Computed values

## a-SiO2 (4.1 OH/nm²), C atom (bonded to H, O and 2 C) of intact adsorbed AlMe2(OiPr), coverage 0.69 × 10¹⁴ cm⁻²
PBEsol ΔSCF on r²SCAN+rVV10 geometries results
remark: not checked against measurements; one small patch, and a learned potential made the glass; the surface is metastable, as it has a lower form; at best metastable, as a reacted form is lower
C 1s XPS chemical shift vs. C bonded to H, O and 2 C in gaseous dimethylaluminium isopropoxide: 0.76 eV